Calculated properties

| compound | symmetry | system | method | remark | result |
|---|---|---|---|---|---|
| NOF | P21/m | - | optB86b-vdW | - | atomic volume 14.1 Å3/atom |
| Ag3 S4 Ta1 | P-43m | - | Boltzmann equation in r2SCAN | - | proportion of κ_L due to wave-like phonon tunnelling at 300 K (Boltzmann equation, r2SCAN) 4.41 %; ratio of maximum to minimum directional lattice thermal conductivity at 300 K from the Boltzmann transport equation with the r2SCAN functional 1.00; minimum over directions of the lattice thermal conductivity κ_l at 300 K from r2SCAN Boltzmann transport 2.11 W/mK; mean relative spectral width of the phonon modes at 300 K from Boltzmann transport theory at the r²SCAN level 6.16 %; average κ_L at 300 K (BTE, r2SCAN) 2.11 W/mK |
| Cu1 In5 Te8 (112) | C2 | - | r2SCAN+rVV10 | may be polar | specific surface energy 0.54 J/m^2 |
| Br1 Cr1 Ho1 O4 | P-1 | - | r2SCAN+U | - | E_form -2.38 eV atom⁻¹ |
| defect chalcopyrite ZnIn2Se4 (101) | - | - | DFT-r2SCAN | - | specific surface energy 0.54 J/m^2 |
| K10Co4O9 | P1 | - | r2SCAN+U, with HSE06's ε∞ | - | frequency of the highest optical mode at the Γ point (LO–TO splitting included) 682 cm⁻¹ |
| Br4 Nb1 (111) | C2/m | - | r2SCAN+rVV10 | perhaps lowered by a distortion | specific surface energy 0.19 J/m^2 |
| Cr1 O4 Sb1 (310) | I41md | - | DFT-r2SCAN | may be polar | specific surface energy 1.66 J/m^2 |
| Ag3 Al5 | R3m | - | DFT-r2SCAN | - | calculated density 5.80 g/cc; energy above the lowest-energy combination of other phases 15 meV atom⁻¹; cohesive energy 3.34 eV atom⁻¹; DOS at the Fermi level 0.27 per eV per atom |
| Zn3BeSe4 | I-42m | (102) surface | DFT-r2SCAN | - | specific surface energy 0.44 J/m^2 |
| Fe8 Ir1 | I4/mmm | - | DFT-r2SCAN | - | E_p,mid/E_p,max of the three principal plasma energies 0.92; solar absorption efficiency of a flat surface 39 %; luminous transmittance in daylight (10 nm film) 23 %; plasmonic figure of merit −ε′/ε″ at 633 nm 0.09; reflectance at 633 nm 56 %; reflectance contrast between polarisations at 633 nm 3 points |
| Bi2 Ca1 Mn2 | P-3m1 | - | Meep, on r2SCAN with the gap of HSE06 | - | wire-grid extinction ratio (ER) at λ = 365 nm 33.7 dB; WGP transmittance at 365 nm 64 % |
| As2 Ba2 Mn1 O2 Zn2 | I4/mmm | - | r2SCAN, with independent particles | - | k_film(193 nm) 2.06; refractive index n of the film at 193 nm 1.33 |
| Ag3 Cs1 Te2 (001) | C2/m | - | r2SCAN+rVV10 | - | specific surface energy 0.33 J/m^2 |
| Ca6Al2O | C2/m | - | DFT-r2SCAN | - | calculated density 2.15 g/cc; energy above the lowest-energy combination of other phases 52 meV atom⁻¹; cohesive energy 3.32 eV atom⁻¹; DOS at the Fermi level 0.36 per eV per atom |
| Bi1 Ca2 O4 | Pbam | - | r2SCAN+rVV10 | - | highest nuclear quadrupole resonance frequency of ²⁰⁹Bi 35.5 MHz |